Computed values

Q: What does DFT-HSE06 give for tetragonal Sn$_4$O$_7$ [#84]?
A: The calculated bandgap is 1.03 eV.

Task: estimate the DFT-HSE06 result for rhombohedral La$_4$Hf$_3$O$_{12}$ [#148].
Answer: calculated bandgap 5.92 eV

Q: What does r2SCAN+U give for monoclinic LuCu$_6$Ta$_7$O$_{22}$ [#5]?
A: The calculated bandgap is 2.18 eV.

Task: estimate the r2SCANh result for Mg3CdZn4Si6As12S2 [P1].
Answer: calculated bandgap 2.39 eV

Task: estimate the HSE06+D3 result for monoclinic AuAlSnTe$_4$ [#10].
Answer: calculated bandgap 0.00 eV

Q: What does DFT-PBEsol give for monoclinic Sr$_3$Nb$_4$O$_8$Te [#12]?
A: The calculated bandgap is 1.01 eV.

Task: estimate the DFT-r2SCAN result for orthorhombic Bi$_2$SeS$_2$ [#62].
Answer: calculated bandgap 1.54 eV

Task: estimate the DFT-HSE06 result for TlAlW2O8 [P-3m1].
Answer: calculated bandgap 5.86 eV

Q: What does DFT-HSE06 give for Be3SiAs2Te2 [P-4m2]?
A: The calculated bandgap is 1.23 eV.

Q: What does DD-r2SCANH give for rhombohedral VOF$_3$ [#148]?
A: The calculated bandgap is 8.66 eV.

Q: What does DFT-HSE06 give for cubic Tl$_2$SnCl$_6$ [#225]?
A: The calculated bandgap is 3.65 eV.

Q: What does DFT-HSE06 give for rock-salt InN [#225]?
A: The calculated bandgap is 1.06 eV.
In experiments on InN (phase not stated), the band gap is 0.7 eV (298 K, low doping, approximate).